| crystal | theory | remark | vacancy formation energy of Mo [eV] | E^f_SIA (Mo) [eV] |
|---|---|---|---|---|
| Mo self-diffusion along the Σ13 (510)[001] symmetric tilt grain boundary in bcc Mo | PBEsol | the same calculation in r2SCAN missed its lab check | 1.27 | 1.42 |